Computed values

RPBE run on Sn substituting for Ru at the Σ5 (310)[001] symmetric tilt grain boundary in CsCl-type RuAl, 1.18 solute atoms per nm² (remark: not checked against measurements) finished: segregation energy from the same sort of site in bulk RuAl (negative if bound) (most stable site) = -0.94 eV